DFT results

compound; symmetry; functional; remark; formation energy per atom [eV per atom]
Sc2ZrAl6; P6/mmm; PBEsol+SOC; doubtful: it includes the strain energy of another functional's geometry; -0.48